Computed values

CdAl4O7 [C2/c] / DFT (r2SCAN) / square root of the a-axis mean-square displacement of O at 298 K: 0.090 Å / RMS atomic displacement (O, b axis, 298 K): 0.083 Å / root-mean-square displacement of oxygen along the c axis at 298 K: 0.085 Å
Sr<sub>2</sub>Cu<sub>2</sub>HfS<sub>5</sub> [C2/m] / DFT (r2SCAN) / square root of the a-axis mean-square displacement of Hf at 298 K: 0.094 Å / RMS atomic displacement (Hf, b axis, 298 K): 0.089 Å / root-mean-square displacement of hafnium along the c axis at 298 K: 0.092 Å / square root of the a-axis mean-square displacement of S at 298 K: 0.093 Å / RMS atomic displacement (S, b axis, 298 K): 0.089 Å / root-mean-square displacement of sulfur along the c axis at 298 K: 0.096 Å
Y<sub>2</sub>CoIn<sub>8</sub> [P4/mmm] / DFT (r2SCAN) / root-mean-square displacement of yttrium along the c axis at 298 K: 0.087 Å / rms thermal displacement of Y atoms normal to the c axis at 298 K: 0.083 Å / root-mean-square displacement of cobalt along the c axis at 298 K: 0.096 Å / rms thermal displacement of Co atoms normal to the c axis at 298 K: 0.082 Å / root-mean-square displacement of indium along the c axis at 298 K: 0.096 Å / rms thermal displacement of In atoms normal to the c axis at 298 K: 0.098 Å
K<sub>2</sub>CdAu<sub>4</sub>S<sub>4</sub> [Ibam] / DFT (r2SCAN) / square root of the a-axis mean-square displacement of Au at 298 K: 0.158 Å / RMS atomic displacement (Au, b axis, 298 K): 0.171 Å / root-mean-square displacement of gold along the c axis at 298 K: 0.153 Å / square root of the a-axis mean-square displacement of S at 298 K: 0.149 Å / RMS atomic displacement (S, b axis, 298 K): 0.165 Å / root-mean-square displacement of sulfur along the c axis at 298 K: 0.154 Å